DFT results

[1$\bar{1}$0] Σ3 asymmetric tilt GB of face-centered cubic Cu, boundary plane (33$\bar{1}$)/(1 1 13) by LAK + Landauer transport (remark: the same calculation in r2SCAN missed its lab check) -> specific resistance 0.118 fΩ m², mean electron reflection probability (incident from the (33-1) grain) 13.5 %, mean electron reflection probability (incident from the (1 1 13) grain) 10.1 %, Landauer conductance per area 1.000 ×10¹⁵ S/m²
the Σ33 (714)[11-2] symmetric tilt grain boundary in CsCl-type NiAl by r²SCAN + Landauer transport (remark: this method missed its lab check on pure metals' clean boundaries) -> specific resistance 0.679 fΩ m², mean electron reflection probability 41.0 %, Landauer conductance per area 0.6042 ×10¹⁵ S/m²
[1$\bar{1}$0] Σ3 asymmetric tilt GB of face-centered cubic Al, boundary plane (771)/(113) by PBEsol + Landauer transport (remark: the same calculation in r2SCAN missed its lab check) -> specific resistance 0.219 fΩ m², mean electron reflection probability (incident from the (771) grain) 22.7 %, mean electron reflection probability (incident from the (113) grain) 26.2 %, Landauer conductance per area 1.120 ×10¹⁵ S/m²
Rh(111) (A1)/PtSi(010) (MnP prototype) heterojunction, stack order bottom → top, 16:3 coincidence-lattice match, strained by at most 2.2%, twist angle 8° between consecutive crystals' close-packed rows by PBEsol + Landauer transport (remark: the same calculation in r2SCAN missed its lab check on sharp joins of pure metals; an idealized interface) -> specific resistance 1.72 fΩ m², mean electron reflection probability (incident from the lower Rh) 85.4 %, mean electron reflection probability (incident from the upper PtSi) 24.5 %, Landauer conductance per area 0.3188 ×10¹⁵ S/m²
Σ27 (552)[1-10] symmetric tilt grain boundary in CsCl-type IrAl by LAK + Landauer transport (remark: the same calculation in r2SCAN missed its lab check on pure metals' clean boundaries; a lower structure may exist; may not be converged) -> specific resistance 18.2 fΩ m², mean electron reflection probability 83.7 %, Landauer conductance per area 0.04589 ×10¹⁵ S/m²
asymmetric 22.6° grain boundary (13 -11 3)/(7 13 -9) (Σ13) in fcc Rh by r²SCAN + Landauer transport (remark: this method missed its lab check) -> specific resistance 0.396 fΩ m², mean electron reflection probability (incident from the (13 -11 3) grain) 47.9 %, mean electron reflection probability (incident from the (7 13 -9) grain) 47.1 %, Landauer conductance per area 1.199 ×10¹⁵ S/m²
asymmetrical 58° grain boundary (5 $\bar{7}$ 2 11)/(5 $\bar{3}$ $\bar{2}$ $\bar{1}$) of hcp Ru by PBEsol + Landauer transport (remark: the same calculation in r2SCAN missed its lab check) -> specific resistance 0.829 fΩ m², mean electron reflection probability (incident from the (5 -7 2 11) grain) 59.8 %, mean electron reflection probability (incident from the (5 -3 -2 -1) grain) 54.1 %, Landauer conductance per area 0.6871 ×10¹⁵ S/m²
Σ11 (113)[1-10] symmetric tilt grain boundary in rock-salt TiC by LAK + Landauer transport (remark: the same calculation in r2SCAN missed its lab check on pure metals' clean boundaries) -> specific resistance 19.0 fΩ m², mean electron reflection probability 86.1 %, Landauer conductance per area 0.04536 ×10¹⁵ S/m²